First-principles data

Within vdW-DF3-opt1, Na (Im-3m) (-2.25% biaxial strain in the (111) plane) (remark: doubtful: the k-mesh, or the interpolation on it, may be too coarse) is found to have an energy relative to the unstrained structure of 1.516 meV atom⁻¹.
La2O2PSbZn2 (P4mm, No. 99) (+3% uniaxial strain along [100], other dimensions held) was studied in r2SCAN+SOC, where its energy relative to the unstrained structure equals 8.524 meV atom⁻¹ and its uniaxial stress (tension positive) equals 4.435 GPa.
BeTe (P42/mnm, No. 136) (-2% uniaxial strain along [110]) was studied in SevenNet-l3i5 (machine-learned potential), where its energy relative to the unstrained structure equals 0.899 meV atom⁻¹ and its uniaxial stress (tension positive) equals -0.575 GPa.
CGe2Si (Pmm2, No. 25) (-1.5% biaxial strain in the (001) plane) was studied in r2SCAN+D3(BJ)-ATM (remark: doubtful: the k-mesh, or the interpolation on it, may be too coarse), where its energy relative to the unstrained structure equals 4.558 meV atom⁻¹ and its mean in-plane stress σ∥ (positive = tensile) equals -3.139 GPa.
Ga3AlAsSb3 (Pmm2) (+2.4% biaxial strain in the (100) plane) was studied in SevenNet-0 (machine-learned potential), where its energy relative to the unstrained structure equals 7.700 meV atom⁻¹ and its mean in-plane stress σ∥ (positive = tensile) equals 1.786 GPa.
GeHfO7SiSn (P1, No. 1) (-1.2% uniaxial strain along [001]) was studied in DFT (PBEsol), where its energy relative to the unstrained structure equals 0.552 meV atom⁻¹ and its uniaxial stress (tension positive) equals -1.120 GPa.
Within r2SCAN meta-GGA, ordered Mg0.5Zn0.5O (P4/nmm, No. 129) (+3% uniaxial strain along [100], other dimensions held) is found to have an energy relative to the unstrained structure of 8.166 meV atom⁻¹ and a uniaxial stress (tension positive) of 9.093 GPa.
Within DFT-LDA, chalcopyrite AgGaS2 (I-42d) (+1.5% uniaxial strain along [001]) is found to have an energy relative to the unstrained structure of 0.553 meV atom⁻¹ and a uniaxial stress (tension positive) of 0.635 GPa.
Within r2SCAN meta-GGA, Ag2CdS4Si (Pmn21, No. 31) (+1.6% biaxial strain in the (010) plane) is found to have an energy relative to the unstrained structure of 2.599 meV atom⁻¹ and a mean in-plane stress σ∥ (positive = tensile) of 1.181 GPa.
Within MACE-MPA-0 (machine-learned potential), 3R-CuO2Y (-1% biaxial strain in the (11-20) plane) is found to have an energy relative to the unstrained structure of 2.298 meV atom⁻¹ and a mean in-plane stress σ∥ (positive = tensile) of -2.321 GPa.
Within DFT (PBEsol), Ca2O7Ta2 (Fd-3m, No. 227) (-3% uniaxial strain along [111]) is found to have an energy relative to the unstrained structure of 9.954 meV atom⁻¹ and a uniaxial stress (tension positive) of -8.259 GPa.
Within DFT (PBEsol), Al3As6Ga2In (P3m1, No. 156) (+1.5% biaxial strain in the (0001) plane) is found to have an energy relative to the unstrained structure of 4.904 meV atom⁻¹ and a mean in-plane stress σ∥ (positive = tensile) of 2.166 GPa.
Within r2SCAN meta-GGA, AlPSZn (R3m, No. 160) (+1% biaxial strain in the (10-10) plane) is found to have an energy relative to the unstrained structure of 1.931 meV atom⁻¹ and a mean in-plane stress σ∥ (positive = tensile) of 1.590 GPa.
V2O5 (P-1) (+2% uniaxial strain along [100]) was studied in HSE06+D3(BJ), where its energy relative to the unstrained structure equals 0.469 meV atom⁻¹ and its uniaxial stress (tension positive) equals 0.588 GPa.
Within r2SCAN meta-GGA, H3Na2Rb (Immm, No. 71) (-0.75% uniaxial strain along [001]) is found to have an energy relative to the unstrained structure of 0.102 meV atom⁻¹ and a uniaxial stress (tension positive) of -0.241 GPa.
O6SrTa2 (C2/m, No. 12) (+2.4% shear strain between [100] and [010]) was studied in r2SCAN+D3(BJ)+SOC, where its energy relative to the unstrained structure equals 1.273 meV atom⁻¹ and its τ equals 1.169 GPa.
Within DFT (PBEsol), AlN (P42/mnm, No. 136) (+2% biaxial strain in the (110) plane, other dimensions held) is found to have an energy relative to the unstrained structure of 12.69 meV atom⁻¹ and a mean in-plane stress σ∥ (positive = tensile) of 9.118 GPa.
KNaPb2Br6 (R3) (+2.4% uniaxial strain along [1-100], other dimensions held) was studied in r2SCAN meta-GGA, where its energy relative to the unstrained structure equals 1.692 meV atom⁻¹ and its uniaxial stress (tension positive) equals 0.619 GPa.
ordered Ge0.25Si0.75 (P3m1, No. 156) (+2.4% biaxial strain in the (0001) plane, other dimensions held) was studied in DFT (PBEsol), where its energy relative to the unstrained structure equals 15.79 meV atom⁻¹ and its mean in-plane stress σ∥ (positive = tensile) equals 4.871 GPa.
Within r2SCAN+SOC, MgGaTlSe2Te2 (C2) (+4.5% shear strain between [001] and [010]) is found to have an energy relative to the unstrained structure of 3.814 meV atom⁻¹ and a τ of 0.880 GPa.
Ca3F2Sn (Cmcm, No. 63) (+1.6% biaxial strain in the (001) plane) was studied in PET-MAD-S 1.6 (machine-learned potential), where its energy relative to the unstrained structure equals 3.051 meV atom⁻¹ and its mean in-plane stress σ∥ (positive = tensile) equals 1.297 GPa.
Within r2SCAN+D4, Be2CdS5Zn2 (R3m, No. 160) (+1% biaxial strain in the (11-20) plane) is found to have an energy relative to the unstrained structure of 1.815 meV atom⁻¹ and a mean in-plane stress σ∥ (positive = tensile) of 1.577 GPa.
Within r2SCAN+D3(BJ)-ATM, SiC (P3m1) (-1.5% biaxial strain in the (11-20) plane) is found to have an energy relative to the unstrained structure of 8.662 meV atom⁻¹ and a mean in-plane stress σ∥ (positive = tensile) of -9.198 GPa.
Within SevenNet-l3i5+D3(BJ) (machine-learned potential), In6NP4As (R3) (-1% biaxial strain in the (0001) plane) is found to have an energy relative to the unstrained structure of 1.701 meV atom⁻¹ and a mean in-plane stress σ∥ (positive = tensile) of -1.154 GPa.
rhombohedral graphite (C) (R-3m, No. 166) (-3.6% biaxial strain in the (0001) plane, other dimensions held) was studied in GFN1-xTB (tight binding), where its energy relative to the unstrained structure equals 115.4 meV atom⁻¹ and its mean in-plane stress σ∥ (positive = tensile) equals -65.32 GPa.
AlF6Y (Fm-3m, No. 225) (-1.5% biaxial strain in the (001) plane) was studied in PET-OMat-S (machine-learned potential), where its energy relative to the unstrained structure equals 6.091 meV atom⁻¹ and its mean in-plane stress σ∥ (positive = tensile) equals -4.202 GPa.
SrAl2C2 (P-3m1) (+2.4% biaxial strain in the (0001) plane, other dimensions held) was studied in r2SCAN meta-GGA, where its energy relative to the unstrained structure equals 15.11 meV atom⁻¹ and its mean in-plane stress σ∥ (positive = tensile) equals 6.793 GPa.
Within r2SCAN meta-GGA, As4B4InN (R3m, No. 160) (-1.2% biaxial strain in the (10-10) plane) is found to have an energy relative to the unstrained structure of 4.351 meV atom⁻¹ and a mean in-plane stress σ∥ (positive = tensile) of -4.189 GPa.
Within CHGNet 0.3.0+D3(BJ) (machine-learned potential), Ba2BiK2Sb (P-4m2, No. 115) (-2.25% biaxial strain in the (100) plane) is found to have an energy relative to the unstrained structure of 2.151 meV atom⁻¹ and a mean in-plane stress σ∥ (positive = tensile) of -0.403 GPa.
Within r2SCAN meta-GGA, AuCuLiPSe4 (I-4, No. 82) (+1.5% uniaxial strain along [001], other dimensions held) is found to have an energy relative to the unstrained structure of 0.939 meV atom⁻¹ and a uniaxial stress (tension positive) of 0.896 GPa.
Within rSCAN, AsIrTe (Pmn21, No. 31) (+2% biaxial strain in the (100) plane) is found to have an energy relative to the unstrained structure of 13.70 meV atom⁻¹ and a mean in-plane stress σ∥ (positive = tensile) of 5.054 GPa.
Mg2O7V2 (P-1, No. 2) (-0.8% uniaxial strain along [100]) was studied in r2SCAN meta-GGA, where its energy relative to the unstrained structure equals 0.262 meV atom⁻¹ and its uniaxial stress (tension positive) equals -0.896 GPa.